Simulation summary

Task: estimate the HSE06 result for Ga vacancy near the interface of coherently strained Al₀.₂₅Ga₀.₇₅N on GaN(0001) (3.5 Å deep in Al₀.₂₅Ga₀.₇₅N, from interface 2 (N-polar (000-1) GaN against Al₀.₂₅Ga₀.₇₅N), 4-fold N coordinated) (remark: one site in one model; a metastable level; a broken-symmetry spin state; this method missed its lab check).
Answer: vertical level above valence band of GaN (charge +1 to 0) 0.99 eV, relaxation energy after the vertical transition (charge +1 to 0) 0.37 eV, vertical level above valence band of GaN (charge 0 to +1) 0.27 eV, relaxation energy after the vertical transition (charge 0 to +1) 0.36 eV and mass-weighted displacement ΔQ between the charge states (+1/0) 1.4 amu^½ Å

Task: estimate the HSE06 result for a Ga vacancy near the interface of Al2SiO5 on GaN(0001) (6.1 Å into the GaN from interface 1, the Ga face, (0001), of GaN against Al2SiO5, at a site bonded to 4 N) (remark: one site in one model; this method missed its lab check).
Answer: vertical level above valence band of GaN (charge 0 to -1) 1.82 eV, relaxation energy after the vertical transition (charge 0 to -1) 0.51 eV, vertical level above valence band of GaN (charge -1 to 0) 0.80 eV, relaxation energy after the vertical transition (charge -1 to 0) 0.50 eV and mass-weighted displacement ΔQ between the charge states (0/-1) 1.9 amu^½ Å